First-principles data

- Na₂TiO₂S in No. 15: HSE06 computed band gap E_g 3.89 eV
- K3ZnNp2O9 in P-3m1: HSE06 computed band gap E_g 2.10 eV
- TlBa₃US₆ in No. 167: HSE06 computed band gap E_g 2.11 eV
- Zn2TiO4 in C2: HSE06 computed band gap E_g 3.96 eV; vs experiment: Zn2TiO4 (cubic inverse spinel, Fd-3m): optical gap = 3.56 eV (direct Tauc plot, phase assigned within multiphase powder, diffuse reflectance Tauc plot)
- Y₂RuGe in No. 38: HSE06 computed band gap E_g 0.00 eV
- Ca(PF6)2 in P-4m2: HSE06 computed band gap E_g 10.34 eV
- ordered Hf₀.₂₅Ti₀.₇₅O₂ in No. 2: GW (G₀W₀@r²SCAN) computed band gap E_g 4.15 eV
- ScAlWO₆ in No. 163: r²SCAN computed band gap E_g 3.32 eV
- Mg3MnO4 in Cmmm: r²SCAN+U computed band gap E_g 3.06 eV
- C₂₈H₁₄Cl₂N₄ in No. 2: r²SCAN+rVV10 computed band gap E_g 0.20 eV
- SrCuZnF6 in C2: r²SCAN+U computed band gap E_g 2.87 eV
- Rb₂PdI₂Br₂ in No. 25: r²SCAN+rVV10 computed band gap E_g 1.18 eV